Within r2SCAN meta-GGA, Mn2N (dimanganese nitride) in #58 (-1% (001) biaxial strain) is found to have a d_max from N to its first coordination shell of 1.955 angstrom and an out-of-plane strain normal to (001) of 0.549 %.
Within r2SCAN meta-GGA, In6N3As2Sb in #8 is found to have a volume of 22.1 Å^3/atom.
Within DFT (PBEsol), ZrTaCSn in #156 is found to have an E_form of -0.67 eV per atom.
Within HSE06 hybrid DFT, SrCoHgGa2 in P4/mmm is found to have a density of states N(E) averaged over approximately EF ± 0.2 eV of 0.398 states/eV per atom.
BaAuZn in #63 was studied in HSE06 hybrid DFT, where its volume equals 28.7 Å^3/atom.
BaIrPtO6 in #149 (-0.5% (0001) biaxial strain) was studied in DFT-LDA (remark: doubtful), where its total energy per atom referenced to zero strain equals 0.551 meV/atom and its mean biaxial stress (tension positive) equals -1.252 GPa.
C10H8 (naphthalene) in #14 (at 1.5 GPa) was studied in rVV10, where its lowest zone-center optical phonon frequency (negative if imaginary) equals 73.86 1/cm.
Within OFR2, Sc2Pt2Al in #71 is found to have a volume of 18.0 Å^3/atom.
Within PET-MAD-S 1.6+D3(BJ) (machine-learned potential), Mg2SnS4 in #121 is found to have a K0 of 32 GPa.
CuCoC4N4Se4 in I-4 was studied in HISS, where its magnetization M equals 0.29 μB/atom.
La4Ag3Au in #123 (at 1 GPa) was studied in HSE06 hybrid DFT, where its density of states N(E) averaged over approximately EF ± 0.2 eV equals 0.596 states/eV per atom.
BaCuTeF in #129 (in the BaCuSeF lattice) was studied in DFT (PBEsol) (remark: doubtful), where its one-third of the trace of the high-frequency dielectric tensor equals 7.944 and its n∞ (orientational average) equals 2.818.
Zn2SnGeN4 in #31 was studied in WC, where its hole conductivity effective mass (directional harmonic mean) equals 0.329 m0.
Within HSE06 hybrid DFT, Ba2PbTe3 in #164 (+2% (0001) biaxial strain) (remark: doubtful: two programs disagree under PBEsol) is found to have a hole conductivity effective mass (directional harmonic mean) of 0.629 m0.
Within SevenNet-0 (machine-learned potential), AgBC4As4 in #215 is found to have a volume of 37.3 Å^3/atom.
Ta4Co3 in #191 was studied in MACE-MPA-0 (machine-learned potential), where its E_form equals -0.19 eV per atom.